{"compound": "chlorine-terminated (101) surface of α-cristobalite SiO2 with 4.9 Cl atoms/nm²", "system": "O atom (in O3; bonded to O, and to Cl of the surface) of reacted O3 (turned into ClO3 (with Cl from the slab, on Si)), at a coverage of 0.61/nm²", "method": "r²SCAN ΔSCF on r²SCAN+rVV10 geometries", "remark": "its lab check passed, but had no case like this; other products may be lower", "initial-state term of ΔEB(O 1s) relative to the substrate line [eV]": 3.71}